First-principles data

We ran PBEsol on rescaled r2SCAN geometries on a free-standing 1.57 nm diameter [110] nanowire of Cu (Fm-3m) (43-atom repeat unit) (remark: not checked against measurements) and found that its per-atom excess energy E_exc vs. bulk (0 K) is 0.325 eV atom⁻¹ and its effective surface energy γ_eff at 0 K (excess energy per nominal area) is 1.80 J/m².
We ran PBEsol on rescaled r2SCAN geometries on a free-standing 0.66 nm thick (0001) film of Nb1 Si2 (P6_222) (thickness of 3 atomic planes) (remark: not checked against measurements) and found that its per-atom excess energy E_exc vs. bulk (0 K) is 0.687 eV atom⁻¹ and its effective surface energy γ_eff at 0 K (excess energy per nominal area) is 2.50 J/m².
We ran PBEsol on rescaled r2SCAN geometries on a free-standing 0.41 nm diameter [110] nanowire of P1 Ta1 (I4_1md) (4 atoms per unit cell, composition Ta2P2) (remark: not checked against measurements) and found that its per-atom excess energy E_exc vs. bulk (0 K) is 2.218 eV atom⁻¹ and its effective surface energy γ_eff at 0 K (excess energy per nominal area) is 2.36 J/m².
When a free-standing 0.95 nm thick (111) film of Ag (Fm-3m) (thickness of 4 atomic planes) is calculated with r2SCAN (remark: not checked against measurements), the per-atom excess energy E_exc vs. bulk (0 K) is 0.207 eV atom⁻¹ and the effective surface energy γ_eff at 0 K (excess energy per nominal area) is 0.91 J/m².
We ran r2SCAN on a free-standing 0.61 nm thick (001) film of TiAl (P4/mmm) (indices of the four-atom cell, 3 atomic layers, both faces Al-terminated) (remark: not checked against measurements) and found that its energy per atom relative to the bulk crystal at 0 K (excess atoms referenced to Al metal) is 0.444 eV atom⁻¹ and its E_excess/A_nominal at 0 K (surplus atoms vs. metallic Al) is 1.35 J/m².
When a free-standing 2.33 nm thick (100) film of N1 Ti1 (Fm-3m) (thickness of 11 atomic planes) is calculated with RPBE on rescaled r2SCAN geometries (remark: not checked against measurements), the per-atom excess energy E_exc vs. bulk (0 K) is 0.052 eV atom⁻¹ and the effective surface energy γ_eff at 0 K (excess energy per nominal area) is 1.01 J/m².
When a free-standing 1.75 nm thick (100) film of Co1 Si1 (P2_13) (32 layers of atoms, each face ending in cobalt and silicon, cut 0.87 Å above the Co/Si layer beneath) is calculated with PBEsol on rescaled r2SCAN geometries (remark: not checked against measurements), the per-atom excess energy E_exc vs. bulk (0 K) is 0.172 eV atom⁻¹ and the effective surface energy γ_eff at 0 K (excess energy per nominal area) is 2.30 J/m².
When a free-standing 0.44 nm diameter [111] nanowire of Ir (Fm-3m) (7-atom repeat unit) is calculated with r2SCAN (remark: not checked against measurements; magnetic here, unlike the bulk, perhaps spuriously), the per-atom excess energy E_exc vs. bulk (0 K) is 2.721 eV atom⁻¹ and the effective surface energy γ_eff at 0 K (excess energy per nominal area) is 3.33 J/m².
When a free-standing 0.94 nm diameter [110] nanowire of NiAl (Pm-3m) (24 atoms per repeat, as Al12Ni12) is calculated with r2SCAN (remark: not checked against measurements), the per-atom excess energy E_exc vs. bulk (0 K) is 0.707 eV atom⁻¹ and the effective surface energy γ_eff at 0 K (excess energy per nominal area) is 2.27 J/m².
We ran r2SCAN on a free-standing 1.19 nm thick (001) film of Pt1 Si1 (Pnma) (16 atomic layers, Si termination top and bottom, bulk-truncated d_12(Si–Pt) = 0.66 Å) (remark: not checked against measurements) and found that its per-atom excess energy E_exc vs. bulk (0 K) is 0.252 eV atom⁻¹ and its effective surface energy γ_eff at 0 K (excess energy per nominal area) is 1.59 J/m².
We ran PBEsol on rescaled r2SCAN geometries on a free-standing 0.59 nm diameter [001] nanowire of Mo2N (I41/amd) (18 atoms per repeat, as Mo12N6) (remark: not checked against measurements) and found that its per-atom excess energy E_exc vs. bulk (0 K) is 1.376 eV atom⁻¹ and its effective surface energy γ_eff at 0 K (excess energy per nominal area) is 2.75 J/m².
We ran RPBE on rescaled r2SCAN geometries on a free-standing 0.65 nm diameter [10-10] nanowire of WC (P-6m2) (16 atoms per repeat, as W8C8) (remark: not checked against measurements) and found that its per-atom excess energy E_exc vs. bulk (0 K) is 1.478 eV atom⁻¹ and its effective surface energy γ_eff at 0 K (excess energy per nominal area) is 3.63 J/m².
We ran RPBE on rescaled r2SCAN geometries on a free-standing 0.43 nm thick (111) film of Al1 Ru1 (Pm-3m) (5-layer slab, Al-terminated on both sides) (remark: not checked against measurements) and found that its energy per atom relative to the bulk crystal at 0 K (excess atoms referenced to Al metal) is 0.683 eV atom⁻¹ and its E_excess/A_nominal at 0 K (surplus atoms vs. metallic Al) is 1.73 J/m².
When a free-standing 0.5 nm thick (100) film of Al2 Cu1 (I4/mcm) (5 atomic layers, symmetric Al termination, as-cut d_12 = 1.09 Å to the subsurface Al layer) is calculated with RPBE on rescaled r2SCAN geometries (remark: not checked against measurements), the energy per atom relative to the bulk crystal at 0 K (excess atoms referenced to Al metal) is 0.425 eV atom⁻¹ and the E_excess/A_nominal at 0 K (surplus atoms vs. metallic Al) is 1.14 J/m².
We ran RPBE on rescaled r2SCAN geometries on a free-standing 1.21 nm thick (110) film of Rh (Fm-3m) (9 atomic layers) (remark: not checked against measurements) and found that its per-atom excess energy E_exc vs. bulk (0 K) is 0.310 eV atom⁻¹ and its effective surface energy γ_eff at 0 K (excess energy per nominal area) is 2.13 J/m².
When a free-standing 1.21 nm diameter [100] nanowire of Ni1 Si2 (Fm-3m) (48 atoms per unit cell, composition Ni16Si32) is calculated with PBEsol on rescaled r2SCAN geometries (remark: not checked against measurements), the per-atom excess energy E_exc vs. bulk (0 K) is 0.432 eV atom⁻¹ and the effective surface energy γ_eff at 0 K (excess energy per nominal area) is 1.61 J/m².
When a free-standing 3.07 nm thick (111) film of Al3Sc (Pm-3m) (13 atomic layers) is calculated with PBEsol on rescaled r2SCAN geometries (remark: not checked against measurements), the per-atom excess energy E_exc vs. bulk (0 K) is 0.096 eV atom⁻¹ and the effective surface energy γ_eff at 0 K (excess energy per nominal area) is 1.39 J/m².
When a free-standing 4 nm thick (110) film of Al1 Rh1 (Pm-3m) (thickness of 19 atomic planes) is calculated with r2SCAN (remark: not checked against measurements), the per-atom excess energy E_exc vs. bulk (0 K) is 0.081 eV atom⁻¹ and the effective surface energy γ_eff at 0 K (excess energy per nominal area) is 1.96 J/m².
When a free-standing 0.48 nm diameter [100] nanowire of Mo3Si (Pm-3n) (6 atoms per repeat, as Mo4Si2) is calculated with r2SCAN (remark: not checked against measurements), the excess energy with respect to bulk at 0 K with diamond-cubic silicon as the reference for surplus atoms is 1.814 eV atom⁻¹ and the excess energy normalized by nominal surface area (T = 0 K, extra atoms referred to diamond-phase Si) is 2.38 J/m².
When a free-standing 0.56 nm diameter [0001] nanowire of Pd2 Si1 (P-62m) (6 atoms per unit cell, composition Pd4Si2) is calculated with RPBE on rescaled r2SCAN geometries (remark: not checked against measurements; partly reconstructed from the ideal cut), the per-atom excess energy E_exc vs. bulk (0 K) is 0.821 eV atom⁻¹ and the effective surface energy γ_eff at 0 K (excess energy per nominal area) is 1.26 J/m².
When a free-standing 0.48 nm diameter [110] nanowire of Si2 W1 (I4/mmm) (6 atoms per unit cell, composition W2Si4) is calculated with r2SCAN (remark: not checked against measurements; partly reconstructed from the ideal cut; magnetic here, unlike the bulk, perhaps spuriously), the per-atom excess energy E_exc vs. bulk (0 K) is 1.564 eV atom⁻¹ and the effective surface energy γ_eff at 0 K (excess energy per nominal area) is 2.22 J/m².
We ran RPBE on rescaled r2SCAN geometries on a free-standing 1.23 nm thick (111) film of Co1 Si2 (Fm-3m) (12 atomic layers, Si termination top and bottom, bulk-truncated d_12(Si–Co) = 0.77 Å) (remark: not checked against measurements) and found that its per-atom excess energy E_exc vs. bulk (0 K) is 0.173 eV atom⁻¹ and its effective surface energy γ_eff at 0 K (excess energy per nominal area) is 1.33 J/m².
When a free-standing 1.06 nm thick (110) film of Al1 Ir1 (Pm-3m) (thickness of 5 atomic planes) is calculated with PBEsol on rescaled r2SCAN geometries (remark: not checked against measurements), the per-atom excess energy E_exc vs. bulk (0 K) is 0.334 eV atom⁻¹ and the effective surface energy γ_eff at 0 K (excess energy per nominal area) is 2.12 J/m².
We ran RPBE on rescaled r2SCAN geometries on a free-standing 0.48 nm diameter [001] nanowire of TiSi (Pnma) (6 atoms per repeat, as Ti3Si3) (remark: not checked against measurements; partly reconstructed from the ideal cut) and found that its per-atom excess energy E_exc vs. bulk (0 K) is 1.391 eV atom⁻¹ and its effective surface energy γ_eff at 0 K (excess energy per nominal area) is 1.76 J/m².
We ran PBEsol on rescaled r2SCAN geometries on a free-standing 0.73 nm diameter [10-10] nanowire of N1 Ta1 (P-6m2) (20 atoms per unit cell, composition Ta10N10) (remark: not checked against measurements) and found that its per-atom excess energy E_exc vs. bulk (0 K) is 1.289 eV atom⁻¹ and its effective surface energy γ_eff at 0 K (excess energy per nominal area) is 3.55 J/m².
We ran PBEsol on rescaled r2SCAN geometries on a free-standing 0.23 nm thick (112) film of Al3 Ti1 (I4/mmm) (D022 structure, 1 atomic layer) (remark: not checked against measurements) and found that its per-atom excess energy E_exc vs. bulk (0 K) is 1.444 eV atom⁻¹ and its effective surface energy γ_eff at 0 K (excess energy per nominal area) is 1.70 J/m².
When a free-standing 0.59 nm diameter [111] nanowire of PtAl (P213) (16 atoms per repeat, as Al8Pt8) is calculated with r2SCAN (remark: not checked against measurements; partly reconstructed from the ideal cut), the per-atom excess energy E_exc vs. bulk (0 K) is 1.164 eV atom⁻¹ and the effective surface energy γ_eff at 0 K (excess energy per nominal area) is 1.90 J/m².
When a free-standing 1.84 nm thick (010) film of NiSi (Pnma) (11 atomic layers) is calculated with PBEsol on rescaled r2SCAN geometries (remark: not checked against measurements), the per-atom excess energy E_exc vs. bulk (0 K) is 0.173 eV atom⁻¹ and the effective surface energy γ_eff at 0 K (excess energy per nominal area) is 2.14 J/m².
When a free-standing 0.46 nm thick (110) film of Si2 Ti1 (Cmcm) (8 atomic layers, symmetric Si termination, as-cut d_12 = 0.40 Å to the subsurface Si layer) is calculated with PBEsol on rescaled r2SCAN geometries (remark: not checked against measurements), the excess energy with respect to bulk at 0 K with diamond-cubic silicon as the reference for surplus atoms is 0.713 eV atom⁻¹ and the excess energy normalized by nominal surface area (T = 0 K, extra atoms referred to diamond-phase Si) is 1.86 J/m².
When a free-standing 1.52 nm diameter [100] nanowire of Nb (Im-3m) (33-atom repeat unit) is calculated with r2SCAN (remark: not checked against measurements; magnetic here, unlike the bulk, perhaps spuriously), the per-atom excess energy E_exc vs. bulk (0 K) is 0.710 eV atom⁻¹ and the effective surface energy γ_eff at 0 K (excess energy per nominal area) is 2.37 J/m².
When a free-standing 0.44 nm diameter [001] nanowire of Mo1 Si2 (I4/mmm) (9 atoms per unit cell, composition Mo3Si6) is calculated with PBEsol on rescaled r2SCAN geometries (remark: not checked against measurements; partly reconstructed from the ideal cut), the per-atom excess energy E_exc vs. bulk (0 K) is 1.857 eV atom⁻¹ and the effective surface energy γ_eff at 0 K (excess energy per nominal area) is 2.47 J/m².
We ran r2SCAN on a free-standing 0.23 nm thick (100) film of N1 Zr1 (Fm-3m) (number of atomic layers N = 1) (remark: not checked against measurements) and found that its per-atom excess energy E_exc vs. bulk (0 K) is 1.280 eV atom⁻¹ and its effective surface energy γ_eff at 0 K (excess energy per nominal area) is 1.95 J/m².